Simulation summary

## Cl6CsRbSn2 [P4/mmm, tetragonal]
DFT (PBEsol) results
volume: 33.4 Å³ per atom

## indium nitride, -4.5% biaxial strain parallel to (10-10), zero out-of-plane strain
PBE+D3(BJ) results
strain energy: 64.36 meV per atom
direction-averaged in-plane stress σip (positive for tension): -15.66 GPa

## C2NbSi [P3m1, trigonal], -2.4% [0001] uniaxial strain
r2SCAN meta-GGA results
unit-cell edge length a: 3.227 Å
c lattice constant: 16.06 Å
D_calc: 4.988 g/cm3
mean nearest-neighbour distance: 1.944 Å
min. C–1NN distance: 1.863 Å
maximum first-shell bond length around carbon: 2.143 Å

## BrILiRb [R3m, rhombohedral]
DFT (PBEsol) results
theoretical VBM–CBM gap: 3.46 eV

## GeNb2Si2Zr [Cmmm, orthorhombic], P = 15 GPa
DFT (PBE) results
unit-cell edge length a: 3.602 Å
b-axis lattice constant: 4.556 Å
c lattice constant: 11.33 Å
D_calc: 7.249 g/cm3
mean nearest-neighbour distance: 2.580 Å
Nb-site bond length averaged over the 12 nearest neighbours: 2.812 Å

## hexagonal rhenium diboride, uniaxial strain ∥ [1-100]: +2%, transverse dimensions constant
DFT (PBEsol) results
density of electronic states g(E) within roughly 0.2 eV on either side of the Fermi level: 0.212 states/eV per atom
strain energy: 7.141 meV per atom
uniaxial normal stress (compression negative): 12.48 GPa

## AlInTe2 [R-3m, rhombohedral]
DFT (PBE) results
remark: without LO-TO splitting
maximum zone-center phonon frequency (no LO-TO splitting): 258 cm⁻¹

## HgMgTe3Zn [P3m1, trigonal]
DFT (PBE) results
conduction-band effective mass: 0.05 mₑ

## orthorhombic tin selenide [Pnma, orthorhombic]
r2SCAN+rVV10 results
remark: without LO-TO splitting
maximum zone-center phonon frequency (no LO-TO splitting): 193 cm⁻¹

## TiAuCu2 [P4/mmm]
DFT (PBE) results
density of electronic states g(E) within roughly 0.2 eV on either side of the Fermi level: 0.768 states/eV per atom
mean Fermi velocity ⟨vF⟩: 2.647 10⁵ m/s
spin polarisation near the Fermi level: 25.35 %
maximum site-projected spin moment: 0.361 μB

## CaSr [P4/mmm, tetragonal]
r2SCAN meta-GGA results
wavenumber of the lowest-lying optical phonon at the Brillouin zone centre (negative if imaginary): 104.5 cm⁻¹

## Al3AsBi2Ga3Sb3 [Cm, monoclinic], P = 4.5 GPa
DFT (PBE) results
maximum first-shell bond length around aluminum: 2.698 Å
volumetric change: -7.988 %